DFT results

cadmium(II) telluride by PET-OMAD-S (machine-learned potential) → highest Γ-point phonon frequency of the simulation cell 148.1 cm-1
K2PdBr4 (space group P4/mmm) by GGA-PBEsol → highest Γ-point phonon frequency of the simulation cell 258.4 cm-1
PdPb4 (space group Ccce) by EAM (force field) → highest Γ-point phonon frequency of the simulation cell 118.7 cm-1
SiC3 (space group P-4m2, no. 115) by Tersoff (force field) → highest Γ-point phonon frequency of the simulation cell 2320 cm-1
zinc-blende ZnSe (space group F-43m) by AM05 → highest Γ-point phonon frequency of the simulation cell 211.8 cm-1
HfSnGeSi3N8 (space group Pm, no. 6) by MACE-MPA-0 (machine-learned potential) → highest Γ-point phonon frequency of the simulation cell 896.0 cm-1, mixing enthalpy with respect to Pm Sn2GeSi3N8 and Pm Hf2GeSi3N8 3.241 meV/atom
AlIn2Ga3N6 (space group C2/m, no. 12) by GFN1-xTB (tight binding) → highest Γ-point phonon frequency of the simulation cell 397.5 cm-1
aluminium nitride (space group P-6m2, no. 187) by rVV10 → highest Γ-point phonon frequency of the simulation cell 873.2 cm-1
In4SbAsP2 (space group P-42m, no. 111) by PBE+D3(BJ) → highest Γ-point phonon frequency of the simulation cell 293.9 cm-1, mixing enthalpy with respect to P-43m In4Sb3As and P-43m In4AsP3 27.32 meV/atom
thallium indium sulfide (space group I222, no. 23) by PET-OMat-S (machine-learned potential) → highest Γ-point phonon frequency of the simulation cell 301.3 cm-1
HfIn2N3 (space group Immm, no. 71) by PET-OMat-S (machine-learned potential) → highest Γ-point phonon frequency of the simulation cell 453.4 cm-1
Ga8P5N3 (space group I4/mmm, no. 139) by MACE-MPA-0 (machine-learned potential) → highest Γ-point phonon frequency of the simulation cell 268.8 cm-1
Hg2Zn2Se2TeS (space group R3m, no. 160) by GGA-PBE → highest Γ-point phonon frequency of the simulation cell 253.5 cm-1
Hf2ZrPtS8, atomically thin sheet by GGA-PBEsol → highest Γ-point phonon frequency of the simulation cell 330.9 cm-1
Li4SO3 (space group P3m1) by MACE-MPA-0 (machine-learned potential) → highest Γ-point phonon frequency of the simulation cell 739.8 cm-1
Si3Ge (space group P-4m2, no. 115) by CHGNet 0.3.0 (machine-learned potential) → highest Γ-point phonon frequency of the simulation cell 304.6 cm-1, alloy formation energy referenced to the Fd-3m phases of germanium and silicon -20.43 meV/atom
boron monophosphide, atomically thin sheet by GGA-PBEsol → highest Γ-point phonon frequency of the simulation cell 966.8 cm-1
CsRbSnI6 (space group F-43m, no. 216) by GGA-PBEsol → highest Γ-point phonon frequency of the simulation cell 158.3 cm-1
AlGaN2, sheet by GGA-PBE → highest Γ-point phonon frequency of the simulation cell 864.1 cm-1
V4MoWO16 (space group C2, no. 5) by PET-OMat-S (machine-learned potential) → highest Γ-point phonon frequency of the simulation cell 1008 cm-1, mixing enthalpy with respect to Cmm2 V2WO8 and Cmm2 V2MoO8 5.613 meV/atom
MgIn3 (space group R-3m) by PET-OMAD-S (machine-learned potential) → highest Γ-point phonon frequency of the simulation cell 162.7 cm-1
hieratite (potassium silicofluoride) by GGA-PBEsol → highest Γ-point phonon frequency of the simulation cell 726.8 cm-1
CsRbClBr (space group P4/mmm) by GGA-PBE → highest Γ-point phonon frequency of the simulation cell 100.9 cm-1, mixing enthalpy with respect to P4/mmm Cs2ClBr and P4/mmm Rb2ClBr 4.696 meV/atom
Ta3Nb2Si2C3 (space group Imm2, no. 44) by PET-MAD-S 1.6 (machine-learned potential) → highest Γ-point phonon frequency of the simulation cell 624.4 cm-1
W3SeS5, atomically thin sheet by PET-OMat-S (machine-learned potential) → highest Γ-point phonon frequency of the simulation cell 417.0 cm-1
In2AsP (space group P-4m2, no. 115) by GGA-PBE → highest Γ-point phonon frequency of the simulation cell 289.5 cm-1, mixing enthalpy with respect to F-43m InP and F-43m InAs 7.145 meV/atom
BaSr3Zr2O8 (space group Amm2, no. 38) by rigid-ion Morse (force field) → highest Γ-point phonon frequency of the simulation cell 964.1 cm-1
hafnium triselenide, atomically thin sheet by PET-MAD-S 1.6 (machine-learned potential) → highest Γ-point phonon frequency of the simulation cell 291.5 cm-1
zinc-blende SiGe (space group F-43m, no. 216) by LAK → highest Γ-point phonon frequency of the simulation cell 411.6 cm-1
Zn2SeS (space group P-4m2, no. 115) by Stillinger-Weber (force field) → highest Γ-point phonon frequency of the simulation cell 440.4 cm-1, mixing enthalpy with respect to F-43m ZnS and F-43m ZnSe 10.14 meV/atom
NaLi7O4 (space group P-43m, no. 215) by GGA-PBEsol → highest Γ-point phonon frequency of the simulation cell 664.5 cm-1, mixing enthalpy with respect to Fm-3m Na2O and Fm-3m Li2O 63.51 meV/atom
Ba2TiSnO6 (space group Fm-3m, no. 225) by GGA-PBEsol → highest Γ-point phonon frequency of the simulation cell 750.9 cm-1